## alpha-quartz silicon dioxide, F-Al pair (F$_\text{i}$–Al$_\text{Si}$), charge -1, spin 1/2, about C1 symmetry, nucleus: O with 1 Si at 1.70 Å and 1 Al at 1.83 Å, with the most spin
DD-PBE0 on HSE06 geometries results
isotropic ¹⁷O hyperfine coupling a: -55.5 MHz
axial ¹⁷O hyperfine coupling b (A∥ = a + 2b): -126 MHz
quadrupole coupling eQVzz/h of ¹⁷O: -12.3 MHz
net spin on the atom (in its Voronoi cell): 0.787 electrons

## indium gallium oxide (amorphous, 3 In per 1 Ga), O atom (bonded to 4 In at 2.12 to 2.27 Å), defect-free, quenched sample 3
LAK on r2SCAN geometries results
remark: such values missed their lab check; a learned potential made the glass
quadrupole coupling C_Q of ¹⁷O: -1.65 MHz

## the aqueous cleavage of the Ge-H bond of GeH(SiH3)2-H (a cluster model of SiGe) by OH⁻, 3 further explicit waters, etchant at 1 mol/L, direct path with no adduct
ωB97M-V/SMD//B3LYP-D4 results
remark: this method missed its lab check; ωB97M-V's barriers for Ge and SiGe are far above those from measured etch rates
Gibbs energy barrier at 25 °C (largest rise from the reactants or any minimum reached first): 125.5 kJ/mol
log10 of the Eyring rate per bond in s⁻¹ (25 °C, 1 mol/L of etchant): -9.2
log10 of the second-order Eyring rate constant per bond in L mol⁻¹ s⁻¹ (25 °C, dilute limit): -9.2

## O guest atom in an interstitial hole of the asymmetric 22° (10 -9 -1 7)/(5 -11 6 7) grain boundary of A3 (hcp) Ru, site ranked 3 of 136 from the most stable by a learned potential, 0.84 solute atoms per nm²
r²SCAN results
remark: not checked against measurements; the solute changed the boundary's structure
segregation energy from its most stable site in bulk Ru (negative if bound): -2.38 eV

## β-ZrF$_4$ (-111) surface, reaction Zr(acac)4* → Zr vacancy + Zr(acac)4(g) at a top Zr atom (originally bonded to 6 F), 1.80 nm² cell
ωB97M-V//r2SCAN+rVV10 results
remark: not checked against measurements; a state may be metastable
desorption energy of the etch product: 2.77 eV

## bare MgO (100) substrate, surface O atom (bonded to H and 5 Mg; donating an H bond to S; 0.1 Å above the adsorbate-free surface's top heavy atom) beside reacted H2S (split into SH (on Mg) and H (on O)), coverage 0.71 per nm²
HSE06 ΔSCF on r2SCAN+rVV10 geometries results
remark: its lab check passed, but had no case like this; other products may be lower
core-level O 1s binding energy (from the vacuum level of the adsorbate-free surface, calibrated to one measured line): 535.49 eV
core-level O 1s binding-energy shift (relative to the substrate's own line): 1.80 eV

## clean W(110) surface, O atom (bonded to C and Hf, and to W of the surface; one of 3 alike) of intact adsorbed Hf(OMe)4, coverage 0.88 per nm²
r2SCAN ΔSCF on r2SCAN+rVV10 geometries results
remark: not checked against measurements
core-level O 1s binding-energy shift (relative to O bonded to C and Hf in gaseous Hf(OMe)4, after adding the adsorbate-free surface's work function): -0.30 eV
initial-state part of the O 1s shift (relative to O bonded to C and Hf in gaseous Hf(OMe)4, after adding the adsorbate-free surface's work function): 2.26 eV
final-state (screening) part of the O 1s shift (relative to O bonded to C and Hf in gaseous Hf(OMe)4, after adding the adsorbate-free surface's work function): -2.56 eV

## SiCl$_3$N(C(CH$_3$)(NCH$_3$))(CH$_3$) adsorbed on the mixed Co/Si-terminated CoSi(100) surface
rev-vdW-DF2 results
remark: this method missed its lab check on binding energies; a lower, chelated state may have been missed
harmonic free energy of adsorption at 10 Pa (200 °C): 0.28 eV
harmonic free energy of adsorption at 10 Pa (300 °C): 0.60 eV
harmonic free energy of adsorption at 10 Pa (400 °C): 0.91 eV

## fluorinated rutile GeO2(110), with 5.6 terminal F and 5.6 bridging F per nm², etch step *GeF2 + HF(g) → *GeF2-F + H (on 1 O) (HF splitting its H-F bond), at a site with one Ge that starts bonded to O at 1.84, O at 1.84, O at 1.86, O at 1.86, F at 1.92 and F at 1.92 Å, 1.07 nm² cell
HSE06-D3(BJ)//r2SCAN+rVV10 results
remark: not checked against measurements; sensitive to the slab's thickness
adsorption energy before reaction (negative if bound): -0.28 eV

## gas-phase reaction V(NtBu)(OiPr)3 → V(NtBu)(OiPr)2 + OiPr
ωB97M(2)//PBE0-D3(BJ) results
remark: not checked against measurements
bond dissociation enthalpy at 298 K: 392.1 kJ/mol

## Ta (Im-3m), Co on Ta's site
optB86b-vdW on r2SCAN geometries results
magnetic moment of Co: 0.0 μB

## reaction Al(CH3CH(CH2)CH3)* + H* → Al* + CH3CH(CH3)CH3* on Al-terminated γ-TiAl(110)
harmonic transition-state theory on RPBE//rev-vdW-DF2 results
log10 of the forward rate constant in s⁻¹ (200 °C, per site at unit coverages): -9.6
log10 of the forward rate constant in s⁻¹ (300 °C, per site at unit coverages): -5.6
log10 of the forward rate constant in s⁻¹ (400 °C, per site at unit coverages): -2.8
log10 of the backward rate constant in s⁻¹ (300 °C, per site at unit coverages): -0.2

## elemental silicon, O-Sb pair (O$_\text{i}$–Sb$_\text{Si}$), charge +1, C1 but nearly Cs symmetry, local vibrational mode: the 2nd highest of 2, mostly of atoms other than the defect's O
r²SCAN results
harmonic wavenumber: 626 cm-1
harmonic wavenumber (64-site cell, one k-point): 633 cm-1

## the gas-phase dissociative ionization e⁻ + HfCp(NH2)3 → HfCp(NH2)2 + NH2⁺ + 2 e⁻
r2SCAN-D4//ωB97X-D3(BJ) results
remark: not checked against measurements
thermochemical threshold energy at 0 K: 15.27 eV

## gaseous InCl2(NEtMe), name: dichloro(ethylmethylamido)indium
r2SCAN-D4//ωB97X-D3(BJ) results
remark: not checked against measurements; the ion is at best metastable
adiabatic ionization energy: 7.72 eV

## In- and Nb-codoped o-HfO$_2$ (Pca2₁), In at 12.5% and Nb at 12.5% of the cation sublattice, stress-free, one quasi-random Hf24In4Nb4O64 cell, uniform polarization reversal through the tetragonal structure
DFT-LDA results
remark: not checked against measurements; the tetragonal structure is no minimum here, so the path may pass by others
switching barrier: 65.2 meV per formula unit
energy of the reversed state relative to the start, with the dopants left in place: 0.0 meV per formula unit
spontaneous polarization (half the charge switched along c): 56.7 μC/cm²